DFT results

Calculations on a substitutional fluorine impurity (F_O) in an amorphous oxide of In and Zn in the atomic ratio 1:2 (at an O site originally bonded to Zn at 2.02 Å, Zn at 2.04 Å, In at 2.09 Å, In at 2.16 Å) with HISS (remark: a learned potential made the glass; not checked against measurements; one site in one model) yield a Fermi level, counted upwards from the conduction band minimum, at which the ion takes two electrons and parts into a neutral O vacancy and a distant ion (charge +1) of 0.45 eV. With HSE06 hybrid DFT, we obtain for chlorine incorporated in place of oxygen in an amorphous InGaZnO4 network quenched at 270 kelvin per picosecond (at an O site originally bonded to Zn at 1.89 Å, Zn at 1.95 Å, Zn at 2.10 Å, In at 2.17 Å) (remark: a learned potential made the glass; not checked against measurements; one site in one model; includes a lasting rearrangement of the glass) a Fermi level, counted upwards from the conduction band minimum, at which the ion takes two electrons and parts into a neutral O vacancy and a distant ion (charge +1) of 0.85 eV. With HISS, we obtain for one Cl atom replacing one O atom in amorphous In-Ga-Zn oxide (In:Ga:Zn atomic ratio 3:1:1) (at an O site originally bonded to Ga at 1.83 Å, In at 2.07 Å, In at 2.20 Å) (remark: a learned potential made the glass; not checked against measurements; one site in one model; includes a lasting rearrangement of the glass) a Fermi level, counted upwards from the conduction band minimum, at which the ion takes two electrons and parts into a neutral O vacancy and a distant ion (charge +1) of 0.53 eV. With DD-PBE0, we obtain for a substitutional fluorine impurity (F_O) in an amorphous oxide of In and Ga in the atomic ratio 3:1 (at an O site originally bonded to Ga at 1.91 Å, In at 2.20 Å, In at 2.21 Å, In at 2.33 Å) (remark: a learned potential made the glass; not checked against measurements; one site in one model; includes a lasting rearrangement of the glass) a Fermi level, counted upwards from the conduction band minimum, at which the ion takes two electrons and parts into a neutral O vacancy and a distant ion (charge +1) of 0.70 eV. Calculations on one Cl atom replacing one O atom in amorphous In-Ga-Zn oxide (In:Ga:Zn atomic ratio 5:1:3) (at an O site originally bonded to Zn at 1.99 Å, In at 2.05 Å, In at 2.09 Å) with DD-PBE0 (remark: a learned potential made the glass; not checked against measurements; one site in one model; includes a lasting rearrangement of the glass) yield a Fermi level, counted upwards from the conduction band minimum, at which the ion takes two electrons and parts into a neutral O vacancy and a distant ion (charge +1) of 0.51 eV. Calculations on a substitutional fluorine impurity (F_O) in an amorphous oxide of Ga and Zn in the atomic ratio 1:5 (at an O site originally bonded to Ga at 1.80 Å, Zn at 1.89 Å, Zn at 1.98 Å) with HSE06 (relaxed in HSE06) (remark: a learned potential made the glass; not checked against measurements; one site in one model) yield a Fermi level, counted upwards from the conduction band minimum, at which the ion takes two electrons and parts into a neutral O vacancy and a distant ion (charge +1) of 0.34 eV. Calculations on a substitutional fluorine impurity (F_O) in an amorphous oxide of Ga and Zn in the atomic ratio 2:1 (at an O site originally bonded to Ga at 1.82 Å, Ga at 1.84 Å, Zn at 1.95 Å) with r2SCAN meta-GGA (remark: a learned potential made the glass; not checked against measurements; one site in one model; a lower form exists; includes a lasting rearrangement of the glass) yield a Fermi level, counted upwards from the conduction band minimum, at which the ion takes two electrons and parts into a neutral O vacancy and a distant ion (charge +1) of 0.08 eV. Calculations on a substitutional fluorine impurity (F_O) in an amorphous oxide of In and Ga in the atomic ratio 1:2 (at an O site originally bonded to Ga at 1.86 Å, Ga at 1.87 Å, Ga at 2.06 Å) with r2SCAN meta-GGA (remark: a learned potential made the glass; not checked against measurements; one site in one model) yield a Fermi level, counted upwards from the conduction band minimum, at which the ion takes two electrons and parts into a neutral O vacancy and a distant ion (charge +1) of 0.95 eV. With DD-PBE0, we obtain for one F atom replacing one O atom in amorphous In-Ga-Zn oxide (In:Ga:Zn atomic ratio 5:1:6) (at an O site originally bonded to Zn at 2.02 Å, In at 2.14 Å, Zn at 2.24 Å, In at 2.36 Å) (remark: a learned potential made the glass; not checked against measurements; one site in one model) a Fermi level, counted upwards from the conduction band minimum, at which the ion takes two electrons and parts into a neutral O vacancy and a distant ion (charge +1) of 0.36 eV. Calculations on a substitutional fluorine impurity (F_O) in an amorphous oxide of In and Zn in the atomic ratio 1:1 (at an O site originally bonded to In at 2.10 Å, In at 2.14 Å, In at 2.17 Å, In at 2.18 Å) with HISS (remark: a learned potential made the glass; not checked against measurements; one site in one model) yield a Fermi level, counted upwards from the conduction band minimum, at which the ion takes two electrons and parts into a neutral O vacancy and a distant ion (charge +1) of 0.36 eV.